We ran r²SCAN+U on Tl4MoF7 (C2/m) and found that its F 2p orbital occupancy per atom is 5.6 and its VBM-referenced center of mass of the occupied F 2p partial DOS is -4.06 eV. When kappa-Hf9Re4B is calculated with r²SCAN, the Hf 5d orbital occupancy per atom is 3.0, the E_F-referenced center of mass of the occupied Hf 5d partial DOS is -2.10 eV, the Re 5d orbital occupancy per atom is 5.9, the E_F-referenced center of mass of the occupied Re 5d partial DOS is -2.83 eV, the B 2p orbital occupancy per atom is 2.8 and the E_F-referenced center of mass of the occupied B 2p partial DOS is -2.49 eV. We ran r²SCAN+rVV10 on C7H6CuIN4 (#2) and found that its Cu 3d orbital occupancy per atom is 9.7, its VBM-referenced center of mass of the occupied Cu 3d partial DOS is -1.11 eV, its C 2p orbital occupancy per atom is 2.4, its VBM-referenced center of mass of the occupied C 2p partial DOS is -6.57 eV, its N 2p orbital occupancy per atom is 3.0 and its VBM-referenced center of mass of the occupied N 2p partial DOS is -6.02 eV. We ran r²SCAN on BaRh2Cu (#166) and found that its Ba 5p orbital occupancy per atom is 6.0, its E_F-referenced center of mass of the occupied Ba 5p partial DOS is -13.35 eV, its Rh 4d orbital occupancy per atom is 8.5, its E_F-referenced center of mass of the occupied Rh 4d partial DOS is -2.19 eV, its Cu 3d orbital occupancy per atom is 9.7 and its E_F-referenced center of mass of the occupied Cu 3d partial DOS is -2.59 eV. When Ba2Pt4InSn3 (#115) is calculated with r²SCAN, the In 5p orbital occupancy per atom is 2.1, the E_F-referenced center of mass of the occupied In 5p partial DOS is -3.21 eV, the Sn 5s orbital occupancy per atom is 1.5, the E_F-referenced center of mass of the occupied Sn 5s partial DOS is -7.58 eV, the Sn 5p orbital occupancy per atom is 2.9 and the E_F-referenced center of mass of the occupied Sn 5p partial DOS is -3.15 eV. We ran r²SCAN+U on SrCu3Pd4O12 (#204) and found that its Cu 3d orbital occupancy per atom is 9.2, its E_F-referenced center of mass of the occupied Cu 3d partial DOS is -3.65 eV, its Pd 4d orbital occupancy per atom is 7.9, its E_F-referenced center of mass of the occupied Pd 4d partial DOS is -4.15 eV, its O 2p orbital occupancy per atom is 4.9 and its E_F-referenced center of mass of the occupied O 2p partial DOS is -3.38 eV. We ran r²SCAN on Y2CoRuZn (#44) and found that its Zn 3d orbital occupancy per atom is 9.9 and its E_F-referenced center of mass of the occupied Zn 3d partial DOS is -7.25 eV. When YCu2O4 (#88) is calculated with r²SCAN, the Y 4d orbital occupancy per atom is 1.1, the VBM-referenced center of mass of the occupied Y 4d partial DOS is -3.85 eV, the Cu 3d orbital occupancy per atom is 9.1, the VBM-referenced center of mass of the occupied Cu 3d partial DOS is -3.18 eV, the O 2p orbital occupancy per atom is 5.0 and the VBM-referenced center of mass of the occupied O 2p partial DOS is -3.52 eV. When BaSn6Te8 (P-3) is calculated with r²SCAN+rVV10, the Ba 5p orbital occupancy per atom is 6.0, the E_F-referenced center of mass of the occupied Ba 5p partial DOS is -14.17 eV, the Sn 5s orbital occupancy per atom is 1.8, the E_F-referenced center of mass of the occupied Sn 5s partial DOS is -6.26 eV, the Sn 5p orbital occupancy per atom is 2.0 and the Te 5s orbital occupancy per atom is 1.8. When Mg4Ga3 (P-3) is calculated with r²SCAN, the Ga 4s orbital occupancy per atom is 1.4, the E_F-referenced center of mass of the occupied Ga 4s partial DOS is -6.42 eV, the Ga 4p orbital occupancy per atom is 3.1 and the E_F-referenced center of mass of the occupied Ga 4p partial DOS is -2.88 eV. We ran r²SCAN+rVV10 on Na2Pb(OH)6 (#148) and found that its Pb 6s orbital occupancy per atom is 1.0, its VBM-referenced center of mass of the occupied Pb 6s partial DOS is -6.83 eV, its Pb 6p orbital occupancy per atom is 1.0, its VBM-referenced center of mass of the occupied Pb 6p partial DOS is -3.25 eV, its O 2p orbital occupancy per atom is 5.0 and its VBM-referenced center of mass of the occupied O 2p partial DOS is -1.97 eV. When wurtzite-derived β-CuGaO2 is calculated with r²SCAN, the Cu 3d orbital occupancy per atom is 9.7, the VBM-referenced center of mass of the occupied Cu 3d partial DOS is -0.75 eV, the Ga 4s orbital occupancy per atom is 0.5, the VBM-referenced center of mass of the occupied Ga 4s partial DOS is -8.03 eV, the Ga 4p orbital occupancy per atom is 0.8 and the VBM-referenced center of mass of the occupied Ga 4p partial DOS is -5.88 eV. We ran r²SCAN+U on Cr2(PO4)Br (#14) and found that its Cr 3d orbital occupancy per atom is 4.4, its VBM-referenced center of mass of the occupied Cr 3d partial DOS is -1.71 eV, its P 3p orbital occupancy per atom is 1.0, its VBM-referenced center of mass of the occupied P 3p partial DOS is -7.71 eV, its O 2p orbital occupancy per atom is 5.1 and its VBM-referenced center of mass of the occupied O 2p partial DOS is -5.51 eV. We ran r²SCAN on Pd12Bi3Sb (#123) and found that its Pd 4d orbital occupancy per atom is 9.3, its E_F-referenced center of mass of the occupied Pd 4d partial DOS is -2.97 eV, its Bi 6s orbital occupancy per atom is 1.7, its E_F-referenced center of mass of the occupied Bi 6s partial DOS is -11.53 eV, its Bi 6p orbital occupancy per atom is 3.0 and its E_F-referenced center of mass of the occupied Bi 6p partial DOS is -4.67 eV. When CaLaCrSnO6 (#7) is calculated with r²SCAN+U, the La 5d orbital occupancy per atom is 1.2, the VBM-referenced center of mass of the occupied La 5d partial DOS is -3.43 eV, the La 4f orbital occupancy per atom is 0.2, the VBM-referenced center of mass of the occupied La 4f partial DOS is -2.52 eV, the Cr 3d orbital occupancy per atom is 4.1 and the VBM-referenced center of mass of the occupied Cr 3d partial DOS is -2.22 eV. When AgCoCr4Se8 (F-43m) is calculated with r²SCAN, the Ag 4d orbital occupancy per atom is 9.7, the E_F-referenced center of mass of the occupied Ag 4d partial DOS is -3.77 eV, the Co 3d orbital occupancy per atom is 7.5, the E_F-referenced center of mass of the occupied Co 3d partial DOS is -2.58 eV, the Cr 3d orbital occupancy per atom is 4.7 and the E_F-referenced center of mass of the occupied Cr 3d partial DOS is -1.96 eV. We ran r²SCAN on PuOs2Si2 (#139) and found that its Si 3p orbital occupancy per atom is 2.7 and its E_F-referenced center of mass of the occupied Si 3p partial DOS is -3.84 eV. When Pt2TaGa (#194) is calculated with r²SCAN, the Pt 5d orbital occupancy per atom is 8.8, the E_F-referenced center of mass of the occupied Pt 5d partial DOS is -4.87 eV, the Ta 5d orbital occupancy per atom is 3.8, the E_F-referenced center of mass of the occupied Ta 5d partial DOS is -3.58 eV, the Ga 4s orbital occupancy per atom is 1.2 and the E_F-referenced center of mass of the occupied Ga 4s partial DOS is -8.19 eV. We ran r²SCAN on Zr3NiPd3As4 (#6) and found that its Zr 4d orbital occupancy per atom is 3.1, its E_F-referenced center of mass of the occupied Zr 4d partial DOS is -2.92 eV, its Ni 3d orbital occupancy per atom is 8.9, its E_F-referenced center of mass of the occupied Ni 3d partial DOS is -1.98 eV, its Pd 4d orbital occupancy per atom is 9.2 and its E_F-referenced center of mass of the occupied Pd 4d partial DOS is -3.65 eV. We ran r²SCAN on Ce2Tc2Si2C (#12) and found that its Ce 5d orbital occupancy per atom is 2.2, its E_F-referenced center of mass of the occupied Ce 5d partial DOS is -2.48 eV, its Ce 4f orbital occupancy per atom is 1.1, its E_F-referenced center of mass of the occupied Ce 4f partial DOS is -0.40 eV, its Tc 4d orbital occupancy per atom is 6.1 and its E_F-referenced center of mass of the occupied Tc 4d partial DOS is -2.53 eV. We ran r²SCAN on CoZnGe (#131) and found that its Ge 4p orbital occupancy per atom is 3.3 and its E_F-referenced center of mass of the occupied Ge 4p partial DOS is -4.11 eV. When Pb2AcFeO6 (R3) is calculated with r²SCAN+U, the Ac 6d orbital occupancy per atom is 1.1, the VBM-referenced center of mass of the occupied Ac 6d partial DOS is -3.58 eV, the Ac 5f orbital occupancy per atom is 0.5, the VBM-referenced center of mass of the occupied Ac 5f partial DOS is -3.16 eV, the O 2p orbital occupancy per atom is 4.9 and the VBM-referenced center of mass of the occupied O 2p partial DOS is -2.62 eV. When La5Sn2Sb (I4/mcm) is calculated with r²SCAN, the Sn 5p orbital occupancy per atom is 2.8, the E_F-referenced center of mass of the occupied Sn 5p partial DOS is -1.75 eV, the Sb 5s orbital occupancy per atom is 1.5, the E_F-referenced center of mass of the occupied Sb 5s partial DOS is -9.30 eV, the Sb 5p orbital occupancy per atom is 3.7 and the E_F-referenced center of mass of the occupied Sb 5p partial DOS is -2.59 eV. We ran r²SCAN on Cu6ScO8Cl (#225) and found that its Cu 3d orbital occupancy per atom is 9.2, its E_F-referenced center of mass of the occupied Cu 3d partial DOS is -3.06 eV, its Sc 3d orbital occupancy per atom is 1.1, its E_F-referenced center of mass of the occupied Sc 3d partial DOS is -4.26 eV, its Cl 3p orbital occupancy per atom is 5.7 and its E_F-referenced center of mass of the occupied Cl 3p partial DOS is -2.57 eV. We ran r²SCAN+U+rVV10 on C7H9CoNO7 (#2) and found that its C 2p orbital occupancy per atom is 2.4, its VBM-referenced center of mass of the occupied C 2p partial DOS is -5.47 eV, its O 2p orbital occupancy per atom is 4.9 and its VBM-referenced center of mass of the occupied O 2p partial DOS is -4.07 eV. When Ba2MgTeO6 (Fm-3m) is calculated with r²SCAN, the Ba 5p orbital occupancy per atom is 5.9, the VBM-referenced center of mass of the occupied Ba 5p partial DOS is -10.12 eV, the Te 5s orbital occupancy per atom is 0.7, the VBM-referenced center of mass of the occupied Te 5s partial DOS is -9.10 eV, the Te 5p orbital occupancy per atom is 1.2 and the VBM-referenced center of mass of the occupied Te 5p partial DOS is -5.07 eV. When Au4Zn3 (#139) is calculated with r²SCAN, the Au 5d orbital occupancy per atom is 9.8, the E_F-referenced center of mass of the occupied Au 5d partial DOS is -4.75 eV, the Zn 3d orbital occupancy per atom is 10 and the E_F-referenced center of mass of the occupied Zn 3d partial DOS is -7.68 eV. We ran r²SCAN on Sc4Rh3Pd (#166) and found that its Sc 3d orbital occupancy per atom is 1.8, its E_F-referenced center of mass of the occupied Sc 3d partial DOS is -2.70 eV, its Rh 4d orbital occupancy per atom is 8.4, its E_F-referenced center of mass of the occupied Rh 4d partial DOS is -2.91 eV, its Pd 4d orbital occupancy per atom is 9.3 and its E_F-referenced center of mass of the occupied Pd 4d partial DOS is -3.95 eV. When K3CaMg2F9 (#164) is calculated with r²SCAN, the K 3p orbital occupancy per atom is 6.0, the VBM-referenced center of mass of the occupied K 3p partial DOS is -9.63 eV, the F 2p orbital occupancy per atom is 5.8 and the VBM-referenced center of mass of the occupied F 2p partial DOS is -1.06 eV. When Sr2Pt4Ge3Bi (P-4m2) is calculated with r²SCAN, the Bi 6s orbital occupancy per atom is 1.8, the E_F-referenced center of mass of the occupied Bi 6s partial DOS is -11.52 eV, the Bi 6p orbital occupancy per atom is 3.4 and the E_F-referenced center of mass of the occupied Bi 6p partial DOS is -3.81 eV. When Cu2AgAu2Al2 (C2/m) is calculated with r²SCAN, the Cu 3d orbital occupancy per atom is 9.7, the E_F-referenced center of mass of the occupied Cu 3d partial DOS is -3.60 eV, the Ag 4d orbital occupancy per atom is 9.8, the E_F-referenced center of mass of the occupied Ag 4d partial DOS is -5.33 eV, the Au 5d orbital occupancy per atom is 9.7 and the E_F-referenced center of mass of the occupied Au 5d partial DOS is -5.21 eV. When Cd2(SeO4)(OH)2 (#15) is calculated with r²SCAN, the O 2p orbital occupancy per atom is 5.0 and the VBM-referenced center of mass of the occupied O 2p partial DOS is -2.58 eV.